{"compound": "Cu2ZnGeTeS3", "space_group": "No. 8", "system": "(010) facet, top layer ZnGeTeS, then Cu", "method": "r²SCAN", "work function φ [eV]": 5.43}
{"compound": "calcium niobium oxide (Ca3NbO6)", "space_group": "No. 14", "system": "(001) facet, top layer half a plane of O, then O and Ca", "method": "r²SCAN", "work function φ [eV]": 4.76}
{"compound": "intermetallic Ni3Sn4", "space_group": "No. 166", "system": "(0001) facet, top layer Sn, then Ni", "method": "r²SCAN", "work function φ [eV]": 3.92}
{"compound": "intermetallic Co7Al12", "space_group": "No. 2", "system": "(001) facet, top layer 2 Al, then Co", "method": "r²SCAN", "work function φ [eV]": 4.37}
{"compound": "intermetallic MgTaIr2", "space_group": "No. 139", "system": "(001) facet, top layer half a plane of MgTa, then 2 Ir", "method": "r²SCAN", "work function φ [eV]": 3.55}
{"compound": "Cu3AsSe2S2", "space_group": "C2", "system": "(100) surface, ending in half a plane of Cu over SeS", "method": "r²SCAN", "work function φ [eV]": 4.90}
{"compound": "SrZrAs2", "space_group": "R-3m", "system": "(0001) surface, ending in half a plane of Sr over As", "method": "r2SCAN+rVV10", "work function φ [eV]": 1.97}
{"compound": "intermetallic MnPt2Cu", "space_group": "No. 123", "system": "(100) facet, top layer PtCu, then MnPt", "method": "r²SCAN", "work function φ [eV]": 4.99}
{"compound": "DySe", "space_group": "Fm-3m", "system": "(111) surface, ending in half a plane of Se over Dy", "method": "r²SCAN", "work function φ [eV]": 4.35}
{"compound": "scandium tantalum carbide (Sc5TaC4)", "space_group": "No. 12", "system": "(100) facet, top layer Sc2C, then ScTaC2", "method": "r²SCAN", "work function φ [eV]": 3.15}
{"compound": "θ-Ni2Si", "space_group": "No. 194", "system": "(11-20) facet, top layer Ni2Si, then Ni2Si", "method": "r²SCAN", "work function φ [eV]": 5.09, "lab value": "Ni2Si (Pnma): work function = 4.94 eV"}
{"compound": "intermetallic TbAl4", "space_group": "No. 74", "system": "(001) facet, top layer half a plane of Al, then TbAl", "method": "r²SCAN", "work function φ [eV]": 4.06}
{"compound": "ruthenium silicide (RuSi)", "space_group": "No. 71", "system": "(110) facet, top layer Si, then 2 Ru", "method": "r²SCAN", "work function φ [eV]": 5.01}
{"compound": "intermetallic Sr2Pd2Al", "space_group": "No. 43", "system": "(010) facet, top layer half a plane of Al, then Sr", "method": "r²SCAN", "work function φ [eV]": 2.70}
{"compound": "intermetallic FeNi7", "space_group": "No. 225", "system": "(111) facet, top layer 4 Ni, then FeNi3", "method": "r²SCAN", "work function φ [eV]": 4.83}
{"compound": "HfTaSn", "space_group": "I4/mmm", "system": "(110) surface, ending in Ta over HfSn", "method": "r²SCAN", "work function φ [eV]": 3.99}
{"compound": "yttrium nickel silicide (YNiSi2)", "space_group": "No. 63", "system": "(001) facet, top layer YNiSi2, then YNiSi2", "method": "r²SCAN", "work function φ [eV]": 4.12}
{"compound": "L10 MnIr", "space_group": "P4/mmm", "system": "(100) surface, ending in Ir over Mn", "method": "r²SCAN", "work function φ [eV]": 4.49}
{"compound": "intermetallic FeCo3", "space_group": "No. 123", "system": "(110) facet, top layer FeCo3, then FeCo3", "method": "r²SCAN", "work function φ [eV]": 4.88}
{"compound": "intermetallic Sr3Al2Sn2", "space_group": "No. 71", "system": "(011) facet, top layer Sr, then Sn", "method": "r²SCAN", "work function φ [eV]": 2.62}
{"compound": "intermetallic Y6GaBi2", "space_group": "No. 189", "system": "(11-20) facet, top layer 2 Y, then GaBi2", "method": "r2SCAN+rVV10", "work function φ [eV]": 2.94}
{"compound": "thulium nickel carbide (TmNiC2)", "space_group": "No. 38", "system": "(111) facet, top layer Ni, then Tm", "method": "r²SCAN", "work function φ [eV]": 3.35}
{"compound": "calcium rhodium boride (CaRh3B2)", "space_group": "No. 191", "system": "(11-20) facet, top layer CaRhB2, then 2 Rh", "method": "r²SCAN", "work function φ [eV]": 3.29}
{"compound": "HoAu3Al7", "space_group": "R-3c", "system": "(01-12) surface, ending in Al over Al and AuAl", "method": "r²SCAN", "work function φ [eV]": 4.00}
{"compound": "Ba(BF4)3", "space_group": "No. 176", "system": "(10-11) facet, top layer half a plane of F, then half a plane of F, F (out of BF), B (out of BF), half a plane of F, B, half a plane of F and 3 F", "method": "r²SCAN", "remark": "The work function lies outside the usual range, so it may be wrong", "work function φ [eV]": 10.08}
{"compound": "Y4IrTe2Se", "space_group": "No. 10", "system": "(10-1) facet, top layer Y2IrTe, then Y", "method": "r2SCAN+rVV10", "work function φ [eV]": 3.61}
{"compound": "Mo4CrSi3", "space_group": "I4/mcm", "system": "(110) surface, ending in half a plane of Si over 2 Mo", "method": "r²SCAN", "work function φ [eV]": 4.77}
{"compound": "La3AlTiS7", "space_group": "P63", "system": "(11-20) surface, ending in La over LaS2", "method": "r²SCAN", "work function φ [eV]": 2.50}
{"compound": "Sc4IrZnGa2", "space_group": "R-3m", "system": "(0001) surface, ending in half a plane of Zn over Sc", "method": "r²SCAN", "work function φ [eV]": 3.59}
{"compound": "scandium ruthenium silicide (Sc2RuSi2)", "space_group": "No. 12", "system": "(010) facet, top layer Sc2RuSi2, then Sc2RuSi2", "method": "r²SCAN", "work function φ [eV]": 4.11}
{"compound": "vanadium oxide (VO2)", "space_group": "No. 61", "system": "(001) facet, top layer O, then O and V", "method": "r²SCAN", "work function φ [eV]": 6.12, "lab value": "VO2 (P21/c): work function = 4.81 eV"}
{"compound": "Y5Ge3", "space_group": "P63/mcm", "system": "(10-11) surface, ending in Ge over Y", "method": "r²SCAN", "work function φ [eV]": 3.16}